Simulation summary

- amorphous phase of In-Ga-Zn-O with 10:1:1 cation stoichiometry, O atom (bonded to 4 In; 3.49 Å from the defect) at interstitial H (charge +1; as a hydroxyl; nearest metals In at 2.5 Å, In at 2.7 Å, Zn at 2.7 Å, In at 2.9 Å and In at 3.1 Å): r²SCAN (remark: not checked against measurements; a learned potential made the glass; without the cell's charged background, about 0.2 eV higher per unit of positive charge; with the core hole its sign may differ) initial-state O 1s binding-energy shift (relative to its element's mean in the defect-free film) 0.46 eV, initial-state O 1s binding-energy shift (relative to the same atom without the defect) 0.21 eV
- amorphous phase of In-Ga-Zn-O with 1:3:6 cation stoichiometry, O atom (bonded to 1 In, 1 Ga and 1 Zn; to 1 In, 1 Ga and 2 Zn without the defect; 3.60 Å from the defect) at an O vacancy (charge +2; the missing O was bonded to 1 Ga and 3 Zn; nearest metals Zn at 2.2 Å, Ga at 2.5 Å, Zn at 2.6 Å, Zn at 2.7 Å and Zn at 3.4 Å): r²SCAN (remark: not checked against measurements; a learned potential made the glass; without the cell's charged background, about 0.2 eV higher per unit of positive charge; with the core hole its sign may differ) initial-state O 1s binding-energy shift (relative to its element's mean in the defect-free film) -0.32 eV, initial-state O 1s binding-energy shift (relative to the same atom without the defect) -0.27 eV
- amorphous In2O3, O atom (bonded to 3 In; 2.68 Å from the defect) at an O vacancy (charge +2; the missing O was bonded to 3 In; nearest metals In at 2.5 Å, In at 2.9 Å, In at 3.2 Å, In at 3.6 Å and In at 3.8 Å): r²SCAN (remark: not checked against measurements; a learned potential made the glass; includes a lasting rearrangement of the glass; without the cell's charged background, about 0.2 eV higher per unit of positive charge; with the core hole its sign may differ) initial-state O 1s binding-energy shift (relative to its element's mean in the defect-free film) -0.31 eV, initial-state O 1s binding-energy shift (relative to the same atom without the defect) 0.18 eV
- amorphous Ga2O3, O atom (bonded to 3 Ga; 2.94 Å from the defect) at an O vacancy holding one H (charge +1; as H on metal; the missing O was bonded to 3 Ga; nearest metals Ga at 1.8 Å, Ga at 2.0 Å, Ga at 2.3 Å, Ga at 3.1 Å and Ga at 3.2 Å): r²SCAN (remark: not checked against measurements; a learned potential made the glass; without the cell's charged background, about 0.2 eV higher per unit of positive charge; with the core hole its sign may differ) initial-state O 1s binding-energy shift (relative to its element's mean in the defect-free film) 0.12 eV, initial-state O 1s binding-energy shift (relative to the same atom without the defect) -0.30 eV
- amorphous oxide of In and Zn in the atomic ratio 2:1, O atom (bonded to 4 In; 3.08 Å from the defect) at an O vacancy holding one H (charge +1; as H on metal; the missing O was bonded to 4 In; nearest metals In at 2.1 Å, In at 2.2 Å, In at 2.6 Å, In at 3.0 Å and In at 3.5 Å): r²SCAN (remark: not checked against measurements; a learned potential made the glass; without the cell's charged background, about 0.2 eV higher per unit of positive charge; with the core hole its sign may differ) initial-state O 1s binding-energy shift (relative to its element's mean in the defect-free film) 0.47 eV, initial-state O 1s binding-energy shift (relative to the same atom without the defect) 0.01 eV
- amorphous InGaZnO₄ generated with a cooling rate of 3 K/ps, O atom (bonded to 2 In and 1 Zn; 3.77 Å from the defect) at interstitial H (charge -1; as H on metal; nearest metals In at 1.8 Å, Ga at 2.1 Å, Ga at 2.6 Å, Ga at 2.8 Å and Ga at 2.8 Å): r²SCAN (remark: not checked against measurements; a learned potential made the glass; usually not the lowest form at this charge; includes a lasting rearrangement of the glass; without the cell's charged background, about 0.2 eV higher per unit of positive charge; with the core hole its sign may differ) initial-state O 1s binding-energy shift (relative to its element's mean in the defect-free film) -0.49 eV, initial-state O 1s binding-energy shift (relative to the same atom without the defect) 0.07 eV
- amorphous oxide of In and Zn in the atomic ratio 1:1, O atom (bonded to 2 In and 2 Zn; 2.69 Å from the defect) at an O vacancy (charge 0; the missing O was bonded to 4 In; nearest metals In at 1.7 Å, In at 2.2 Å, In at 2.3 Å, In at 2.6 Å and Zn at 3.1 Å): r²SCAN (remark: not checked against measurements; a learned potential made the glass; includes a lasting rearrangement of the glass; with the core hole its sign may differ) initial-state O 1s binding-energy shift (relative to its element's mean in the defect-free film) 0.51 eV, initial-state O 1s binding-energy shift (relative to the same atom without the defect) 0.09 eV
- amorphous In-Ga oxide (In:Ga = 2:1), O atom (bonded to 2 In and 1 Ga; 1.59 Å from the defect) at an O vacancy holding two H (charge +2; as one H on metal and a hydroxyl; the missing O was bonded to 4 In; nearest metals In at 2.1 Å, In at 2.2 Å, In at 2.3 Å, In at 2.6 Å and In at 3.6 Å): r²SCAN (remark: not checked against measurements; a learned potential made the glass; without the cell's charged background, about 0.2 eV higher per unit of positive charge; with the core hole its sign may differ) initial-state O 1s binding-energy shift (relative to its element's mean in the defect-free film) -0.15 eV, initial-state O 1s binding-energy shift (relative to the same atom without the defect) 0.43 eV
- amorphous In-Zn oxide (In:Zn = 5:1), O atom (neighbours Zn at 2.00 Å (which has 4 O), In at 2.11 Å (5 O), In at 2.19 Å (5 O), In at 2.40 Å (6 O); 3.39 Å from the defect) at an O vacancy holding one H (charge +1; as H on metal; the missing O was bonded to 4 In and 1 Zn; nearest metals Zn at 1.9 Å, In at 2.4 Å, In at 2.6 Å, In at 2.8 Å and In at 2.8 Å): r²SCAN (remark: not checked against measurements; a learned potential made the glass; without the cell's charged background, about 0.2 eV higher per unit of positive charge; with the core hole its sign may differ) initial-state O 1s binding-energy shift (relative to its element's mean in the defect-free film) 0.37 eV, initial-state O 1s binding-energy shift (relative to the same atom without the defect) 0.48 eV
- amorphous phase of In-Ga-Zn-O with 2:1:1 cation stoichiometry, O atom (bonded to 1 In, 1 Ga and 1 Zn; 2.76 Å from the defect) at an O vacancy holding two H (charge 0; as two H on metals; the missing O was bonded to 2 In and 2 Zn; nearest metals Zn at 2.0 Å, In at 2.1 Å, In at 2.2 Å, Zn at 2.5 Å and Zn at 3.4 Å): r²SCAN (remark: not checked against measurements; a learned potential made the glass; with the core hole its sign may differ) initial-state O 1s binding-energy shift (relative to its element's mean in the defect-free film) -0.31 eV, initial-state O 1s binding-energy shift (relative to the same atom without the defect) 0.07 eV
- amorphous In-Ga-Zn oxide (In:Ga:Zn = 4:2:3), O atom (bonded to 3 In and 1 Zn; 3.91 Å from the defect) at an O vacancy (charge 0; the missing O was bonded to 3 In and 1 Zn; nearest metals In at 1.7 Å, In at 2.1 Å, Zn at 2.4 Å, In at 2.7 Å and Zn at 3.1 Å): r²SCAN (remark: not checked against measurements; a learned potential made the glass; it may ionize in a larger cell; with the core hole its sign may differ) initial-state O 1s binding-energy shift (relative to its element's mean in the defect-free film) 0.20 eV, initial-state O 1s binding-energy shift (relative to the same atom without the defect) 0.13 eV
- amorphous In-Ga-Zn oxide (In:Ga:Zn = 1:2:1), O atom (bonded to 1 Ga and 2 Zn; 3.15 Å from the defect) at interstitial H (charge -1; as a hydroxyl; nearest metals Ga at 2.4 Å, Zn at 2.5 Å, Zn at 2.5 Å, In at 2.6 Å and Ga at 2.8 Å): r²SCAN (remark: not checked against measurements; a learned potential made the glass; metals trap two of the electrons, and in HSE06 such forms are almost never as stable as charge +1; without the cell's charged background, about 0.2 eV higher per unit of positive charge; with the core hole its sign may differ) initial-state O 1s binding-energy shift (relative to its element's mean in the defect-free film) -0.33 eV, initial-state O 1s binding-energy shift (relative to the same atom without the defect) 0.04 eV
- amorphous In-Zn oxide (In:Zn = 1:3), O vacancy holding two H (charge +2): r²SCAN (remark: not checked against measurements; a learned potential made the glass; without the cell's charged background, about 0.2 eV higher per unit of positive charge; with the core hole its sign may differ) initial-state O 1s binding-energy shift (averaged over the O other than a hydroxyl's within 4 Å of the defect, relative to the same atoms without it, mean over 4 sites) 0.15 eV, initial-state O 1s binding-energy shift (averaged over the O other than a hydroxyl's within 4 Å of the defect, relative to the same atoms without it, lowest of 4 sites) 0.09 eV, initial-state O 1s binding-energy shift (averaged over the O other than a hydroxyl's within 4 Å of the defect, relative to the same atoms without it, highest of 4 sites) 0.21 eV
- amorphous phase of In-Ga-Zn-O with 3:2:1 cation stoichiometry, O atom (bonded to 2 In and 1 Ga; 3.46 Å from the defect) at an O vacancy holding two H (charge 0; as two H on metals; the missing O was bonded to 2 In, 1 Ga and 1 Zn; nearest metals Zn at 1.9 Å, Ga at 2.1 Å, In at 2.5 Å, In at 3.1 Å and In at 3.6 Å): r²SCAN (remark: not checked against measurements; a learned potential made the glass; with the core hole its sign may differ) initial-state O 1s binding-energy shift (relative to its element's mean in the defect-free film) 0.58 eV, initial-state O 1s binding-energy shift (relative to the same atom without the defect) 0.05 eV
- amorphous In-Ga-Zn oxide (In:Ga:Zn = 2:1:2), O atom (bonded to 3 In and 1 Zn; to 2 In and 1 Zn without the defect; 3.89 Å from the defect) at an O vacancy holding one H (charge +1; as H on metal; the missing O was bonded to 1 In and 2 Ga; nearest metals Ga at 2.1 Å, Ga at 2.4 Å, In at 2.7 Å, Zn at 3.2 Å and Zn at 3.2 Å): r²SCAN (remark: not checked against measurements; a learned potential made the glass; without the cell's charged background, about 0.2 eV higher per unit of positive charge; with the core hole its sign may differ) initial-state O 1s binding-energy shift (relative to its element's mean in the defect-free film) -0.14 eV, initial-state O 1s binding-energy shift (relative to the same atom without the defect) 0.46 eV
- amorphous In-Ga-Zn oxide (In:Ga:Zn = 1:3:2), O atom (bonded to 2 Ga and 1 Zn; to 1 In, 1 Ga and 1 Zn without the defect; 3.68 Å from the defect) at interstitial H (charge -1; as a hydroxyl; nearest metals Ga at 2.4 Å, Ga at 2.4 Å, In at 2.6 Å, In at 2.6 Å and Ga at 3.0 Å): r²SCAN (remark: not checked against measurements; a learned potential made the glass; it may ionize in a larger cell; metals trap two of the electrons, and in HSE06 such forms are almost never as stable as charge +1; without the cell's charged background, about 0.2 eV higher per unit of positive charge; with the core hole its sign may differ) initial-state O 1s binding-energy shift (relative to its element's mean in the defect-free film) -0.51 eV, initial-state O 1s binding-energy shift (relative to the same atom without the defect) -0.40 eV